Calculated properties

zinc-blende AlAs [F-43m], Be on Al's site next to a vacancy of As, in its lowest form at each charge by hybrid DFT (HSE06) (remark: not checked against measurements) → transition level above the valence band top at a hydrostatic volume change of -1.5% (0/-1) 1.708 eV, transition level above the valence band top at a hydrostatic volume change of +1.5% (0/-1) 1.759 eV, transition level above the valence band top at +2% biaxial strain in the (001) plane in the most favourable orientation (0/-1) 1.569 eV, transition level above the valence band top at +1% strain under uniaxial stress along [110] in the most favourable orientation (0/-1) 1.701 eV
alpha-aluminium oxide [No. 167], Ca_Al-Hf_Al pair, ground-state structure at each charge state q by hybrid DFT (HSE06) (remark: the supercell may bias an open shell's anisotropy; not checked against measurements) → transition level above the valence band top at a hydrostatic volume change of -1.5% (0/-1) 7.212 eV, transition level above the valence band top at a hydrostatic volume change of +1.5% (0/-1) 7.105 eV, transition level above the valence band top at -2% biaxial strain in the (001) plane (0/-1) 7.303 eV, transition level above the valence band top at +2% biaxial strain in the (001) plane (0/-1) 6.782 eV, transition level above the valence band top at -1% strain under uniaxial stress along [100] in the most favourable orientation (0/-1) 7.181 eV, transition level above the valence band top at +1% strain under uniaxial stress along [100] in the most favourable orientation (0/-1) 7.091 eV
wurtzite gallium(III) nitride [No. 186], Fe_Ga-O_N pair, ground-state structure at each charge state q by hybrid DFT (HSE06) (remark: not checked against measurements) → transition level above the valence band top at a hydrostatic volume change of -1.5% (+1/0) 1.940 eV, transition level above the valence band top at a hydrostatic volume change of +1.5% (+1/0) 1.892 eV, transition level above the valence band top at -2% biaxial strain in the (001) plane (+1/0) 1.883 eV, transition level above the valence band top at +2% biaxial strain in the (001) plane (+1/0) 1.782 eV, transition level above the valence band top at -1% strain under uniaxial stress along [100] in the most favourable orientation (+1/0) 1.882 eV, transition level above the valence band top at +1% strain under uniaxial stress along [100] in the most favourable orientation (+1/0) 1.882 eV